At the optB88-vdW//r²SCAN+rVV10 level, the reaction RuO4 → RuO4 (which only trades O with the surface, and is left with no bond to it) on α-cristobalite SiO2(101) with 4.9 Cl per nm² (1.63 nm² cell) (remark: not checked against measurements; a product has no bond to the surface, and might desorb; other bonds change too) shows a reaction energy with the products still adsorbed, referenced to the separated reactants of -0.39 eV.
At the r²SCAN+rVV10 level, the reaction O-H* + GaCl3 → O-GaCl2* + HCl at a full inhibitor layer of aniline (bound by aniline + OH* → C6H6N* + H2O; 4.2 per nm²) on a-HfO2 with an OH site density of 6.7 sites/nm² (in-plane cell area 1.19 nm²) (remark: one patch of a glass that a learned potential made) shows an atoms-in-molecules (AIM) charge of the reacting O atom at the transition state of -1.31 e, an atoms-in-molecules (AIM) charge of the reacting H atom at the transition state of 0.39 e, an atoms-in-molecules (AIM) charge of the reacting Ga atom at the transition state of 1.75 e and an atoms-in-molecules (AIM) charge of the reacting Cl atom at the transition state of -0.38 e.
At the optB88-vdW//r²SCAN+rVV10 level, an inhibitor layer of aniline (bound by aniline → C6H6N* + ½ H2) on bare Ru(10-10) surface (in-plane cell area 0.92 nm²) (remark: r2SCAN+rVV10 missed its lab check on layers' densities and losses; its electronic state is in doubt; this form may be reached only by further steps) shows a full-layer coverage, until sites run out or further molecules gain over 2.0 eV less than the first of 3.3 molecules per nm².
According to transition-state theory on r²SCAN+rVV10, Mo(CO)6 adsorbed on a full inhibitor layer of benzaldehyde (bound by benzaldehyde → benzaldehyde*; 2.2 per nm²) on clean TiN(100) (10 Pa gas pressure, 1.78 nm² cell) (remark: not checked against measurements; its electronic state is in doubt; with estimated vibrations) has a lg θ_eq for molecular adsorption at 250 °C, with no reactions considered of -7.3.